Calculated properties

* HfRuI6 (P-31m), -0.75% biaxial strain in the (0001) plane: r²SCAN+D3(BJ) average volume per atom 35.7 Å³ per atom